First-principles data

2D heterostructure SnS2/MoO3 by r2SCAN+rVV10 => binding energy per unit area 9.15 meV/Å², d_interlayer 2.875 Å, interfacial dipole -0.02 eV